DFT results

Q: What does ωB97X-D3(BJ) give for the MoBr₃ + CH₃Br abstraction channel of the gas-phase MoBr₄ + CH₃ reaction?
A: The Hirshfeld charge of Mo in the first product is 0.47 e, the r(C–Br) for the bond formed in the second product is 1.93 Å, the Mayer bond order of the new C-Br bond in the second product is 1.00 and the charge on the carbon centre in the second product by Hirshfeld partitioning is -0.10 e.

Task: estimate the ωB97X-D3(BJ) result for H + MoCl₄ → HCl + MoCl₃ (abstraction, gas phase).
Answer: Hirshfeld charge of Mo in the first product 0.56 e, r(H–Cl) for the bond formed in the second product 1.28 Å and Mayer bond order of the new H-Cl bond in the second product 0.99

Q: What does ωB97X-D3(BJ) give for the MoCl₄ + SiH₃Cl abstraction channel of the gas-phase MoCl₅ + SiH₃ reaction?
A: The Hirshfeld charge of Mo in the first product is 0.61 e, the r(Si–Cl) for the bond formed in the second product is 2.05 Å, the Mayer bond order of the new Si-Cl bond in the second product is 1.13 and the charge on the silicon centre in the second product by Hirshfeld partitioning is 0.34 e.

Q: What does ωB97X-D3(BJ) give for the MoI₃ + SiH₃I abstraction channel of the gas-phase MoI₄ + SiH₃ reaction?
A: The Hirshfeld charge of Mo in the first product is 0.35 e, the r(Si–I) for the bond formed in the second product is 2.42 Å, the Mayer bond order of the new Si-I bond in the second product is 1.14 and the charge on the silicon centre in the second product by Hirshfeld partitioning is 0.28 e.